{"formula": "Rh4Pt3", "sg": "Imm2", "xc": "DFT (r2SCAN)", "Rh spin moment magnitude (with SOC) [μ_B]": 0.00, "Pt spin moment magnitude (with SOC) [μ_B]": 0.00}
{"formula": "Ti2CoNiPt2Al2", "sg": "P-4m2", "xc": "DFT (r2SCAN)", "Co spin moment magnitude (with SOC) [μ_B]": 1.69}